First-principles data

With LDA, we obtain for wurtzite ZnS (P63mc, No. 186) (-3% uniaxial deformation along [1-100]) a calculated energy band gap of 1.74 eV. When unstrained ZnS (2H, P63mc) is measured, the band gap is 3.91 eV (2 K, gap at Gamma).
With HSE06@PBE, we obtain for InGaAlN3 (P3m1, No. 156) a calculated energy band gap of 1.86 eV.
With revPBE, we obtain for K5SCl3 (P-62m, No. 189) a calculated energy band gap of 1.07 eV.
Calculations on AlGa5P6 (Cm, No. 8) with HSE06@PBE yield a calculated energy band gap of 2.29 eV.
Calculations on monoclinic BaBiO3 (C2/m) (+1.5% biaxial strain in the (001) plane) with PBEsol yield a calculated energy band gap of 0.00 eV.
Calculations on spinel Sn3N4 (Fd-3m, No. 227) with PBE yield a calculated energy band gap of 0.21 eV. Experimentally, it has a band gap of 1.55 eV (γ, spinel).
Calculations on ordered In0.5Ga0.5Se (P-6m2, No. 187) ((0001) plane strained biaxially by +0.8%) with r²SCAN+D3(BJ) yield a calculated energy band gap of 0.86 eV.
With PBE, we obtain for K4PtNiH4 (P4/mmm, No. 123) (-3% uniaxial deformation along [110]) (remark: doubtful: the gap is so narrow that the bands may be crossed or inverted) a calculated energy band gap of 0.03 eV.